Calculated properties

Y<sub>3</sub>Ag<sub>4</sub>Al<sub>4</sub> (space group Immm), (121) face by r²SCAN => work function φ 3.90 eV
Pb<sub>5</sub>Bi<sub>3</sub> (space group I4/mcm), (111) face by r²SCAN+rVV10 => work function φ 3.96 eV
MnNi<sub>7</sub>As<sub>2</sub> (space group I4/mmm), (103) face by r²SCAN => work function φ 4.46 eV
WRu<sub>5</sub> (space group P-62m), (10-13) face by r²SCAN => work function φ 4.39 eV
Zr2V3Si4 (space group P21/c), (102) surface by r²SCAN => work function φ 4.18 eV
Ba<sub>3</sub>Au<sub>2</sub> (space group R-3), (10-11) face by r²SCAN => work function φ 2.47 eV
A15 Nb<sub>3</sub>Te, (310) face by r²SCAN => work function φ 3.83 eV
Ta<sub>3</sub>W<sub>2</sub>Os (space group Cmmm), (100) face by r²SCAN => work function φ 4.77 eV
Zr<sub>2</sub>TiN<sub>3</sub> (space group Immm), (103) face by r²SCAN+rVV10 => work function φ 2.33 eV
Cs<sub>2</sub>Rb<sub>4</sub>O (space group I4/mmm), (105) face by r²SCAN => work function φ 1.93 eV
Sc2RhGa (space group P4/mmm), (103) surface by r²SCAN+rVV10 => work function φ 3.79 eV
LiRu<sub>3</sub>Al<sub>4</sub> (space group Pmmm), (011) face by r²SCAN => work function φ 2.98 eV
Y<sub>3</sub>Cu<sub>4</sub>Ge<sub>4</sub> (space group Immm), (011) face by r²SCAN => work function φ 3.75 eV
V3CrIr4 (space group Cmmm), (111) surface by r²SCAN => work function φ 4.45 eV
TiNbC<sub>2</sub> (space group R-3m), (10-14) face by r²SCAN => work function φ 3.83 eV
Y<sub>6</sub>RhAg<sub>5</sub> (space group Cmmm), (111) face by r²SCAN => work function φ 3.07 eV
Zr5Pb3B (space group P63/mcm), (10-10) surface by r²SCAN => work function φ 4.24 eV
Zr6O (space group P2221), (201) surface by r²SCAN => work function φ 3.75 eV
Ba3MoN3 (space group P63/m), (10-10) surface by r²SCAN => work function φ 2.29 eV
Zr2Zn3Ga (space group Fmmm), (013) surface by r²SCAN => work function φ 4.44 eV
L12 DyAl<sub>3</sub>, (211) face by r²SCAN => work function φ 3.81 eV
TaSe<sub>4</sub> (space group P4/mcc), (100) face by r²SCAN => work function φ 5.43 eV
Zr4GeC2 (space group Cmcm), (023) surface by r²SCAN+rVV10 => work function φ 3.60 eV
MoCoB<sub>2</sub> (space group Pnma), (112) face, ISPIN = 1 by r²SCAN => work function φ 5.13 eV
Ni<sub>2</sub>BiTe (space group P-6m2), (11-22) face, ISPIN = 1 by RPBE => work function φ 4.03 eV
Ca<sub>2</sub>RhZn<sub>6</sub> (space group P-3m1), (10-10) face by r²SCAN => work function φ 2.88 eV
Ca2Pt7ZnP3 (space group I-4m2), (116) surface by r²SCAN => work function φ 4.47 eV
Ta<sub>5</sub>N<sub>6</sub> (space group P6<sub>3</sub>/mcm), (21-30) face by r²SCAN => work function φ 3.78 eV
TaMn (space group Pm-3m), (211) face, ISPIN = 1 by r²SCAN => work function φ 3.83 eV
Gd<sub>3</sub>InSi (space group Cmmm), (311) face by r²SCAN => work function φ 3.23 eV
TbRhSn (space group P-62m), (10-10) surface by r²SCAN => work function φ 3.49 eV
Pd4AlSb (space group Pnma), (001) surface by r²SCAN => work function φ 4.67 eV